compound & symmetry & system & method & remark & energy relative to the P21/c structure [meV/atom] \\
\hline
cubic HfO2 & Fm-3m & - & WC & - & 60.55 \\
technetium oxide TcO₂ & Fm3̄m, no. 225 & - & MACE-MPA-0 (machine-learned potential) & - & 304.0 \\
tungsten oxide WO₃ & P4/nmm, no. 129 & - & TPSS & doubtful: it includes the strain energy of another functional's geometry & 2.41 \\
bridgmanite (MgSiO3) & Pnma & - & MACE-MPA-0 (machine-learned potential) & - & 231.1 \\
sodium antimonide NaSb & P6₃/mmc, no. 194 & initially NiAs-type & r2SCAN+D4 & doubtful: it includes the strain energy of another functional's geometry & 558.0 \\
rutile TiO2 & P42/mnm & - & SevenNet-0 (machine-learned potential) & - & -31.39 \\
rutile-type ZrO₂ & P4₂/mnm, no. 136 & - & PBE & - & 44.41 \\
1T-ZrSe2 & P-3m1 & - & GFN1-xTB (tight binding) & doubtful: it relaxed to a cell whose proportions differ from the given one's by over 8% & 66.79 \\
AsS & P6₃mc, no. 186 & - & LDA & doubtful: it includes the strain energy of another functional's geometry & 440.6 \\